Computed values

ordered Sn$_{0.25}$Ge$_{0.375}$Si$_{0.375}$ in P3m1, #156
functional: PET-OMat-S (machine-learned potential)
G$_{VRH}$: 36.08 GPa
Hill-averaged Young's modulus: 89.56 GPa
c$_{11}$: 107.0 GPa
c$_{12}$: 36.49 GPa
c$_{13}$: 25.46 GPa
c$_{33}$: 130.1 GPa

Co1 Ni1 Pt6 Si8 in Cm, #8
functional: PET-OMat-S (machine-learned potential)
G$_{VRH}$: 68.60 GPa
Hill-averaged Young's modulus: 182.1 GPa
largest normal-mode wavenumber at the simulation cell's Brillouin-zone center: 430.4 cm-1
ΔH$_{mix}$ relative to Pt$_3$NiSi$_4$ (Cmc21) and Pt$_3$CoSi$_4$ (Cmc21): -0.146 meV per atom